Computed values

[r²SCAN] solute S atom at the [001] symmetric tilt CSL boundary Σ17(410) in fcc Cu, solute on the Cu site 1.1 Å away from the interface plane, boundary area of 0.79 nm² per solute atom (remark: this method missed its lab check): segregation energy from a substitutional site in bulk Cu (negative if bound) = -1.04 eV